Q: What does optPBE-vdW give for MgLaAl2 (P4/mmm)?
A: The elastic stiffness coefficient c33 is 101.6 GPa, the elastic stiffness coefficient c44 is 45.36 GPa, the VRH Poisson's ratio is 0.199, the longitudinal sound velocity vl (polycrystalline) is 5.223 km/s, the isotropic aggregate VS is 3.201 km/s and the Debye temperature from elastic constants is 364.3 K.

Q: What does HSE06+D3(BJ) give for Sc2Si (#164)?
A: The calculated E_gap is 0.00 eV.